First-principles data

When rhombohedral LaY2ScIn4 (R-3m) is calculated with HSE06 (remark: doubtful: it includes the strain energy of another functional's geometry), the energy of formation is -0.54 eV/atom.